Task: estimate the r2SCAN result for an H atom (of a hydroxyl; nearest O at 0.986 and 1.96 Å; its O has Ga at 1.94 Å (which has 4 O), Zn at 2.08 Å (4 O), Zn at 2.11 Å (4 O)) at interstitial H (charge +1; as a hydroxyl; nearest metals Zn at 2.5 Å, Ga at 2.5 Å, Zn at 2.5 Å, Ga at 2.7 Å and Zn at 3.0 Å) in InGaZnO4 in a low-density amorphous state at 5.53 g/cm³ (remark: such values missed their lab check, which had only other elements; a learned potential made the glass).
Answer: quadrupole coupling C_Q of ²H 0.234 MHz and field-gradient asymmetry η 0.01